1. Rb2Hg4ScAlTe8 [P222, #16]: hybrid DFT (HSE06) energy of mixing from RbHg2ScTe4 and RbHg2AlTe4 in the I222 structure 2.314 meV/atom